Q: What does r2SCAN meta-GGA give for Ir substituting for Ru at the unstable stacking fault for 1/3[1-100] slip on (0001) in Ru (P6_3/mmc) (remark: not checked against measurements; the reference site may not be converged)?
A: The segregation energy at the site closest to the fault plane (negative = bound) is -0.073 eV and the Δγ per 1% of sites (dilute random solution estimate) is -2.1 mJ/m².

Task: estimate the PBEsol on rescaled r²SCAN geometries (VASP) result for an interstitial Na atom at a (6,2) stacking fault (double Shockley type) on the (0001) plane of CSi (P6_3mc) (4H polytype, Zhdanov notation read towards the Si face, charge state +1) (remark: not checked against measurements; uncertain by about 0.01 eV from the potential step across the fault).
Answer: energy of segregation from the guest's lower-energy side of the polar fault to its preferred site within or next to the fault (negative when bound) 1.336 eV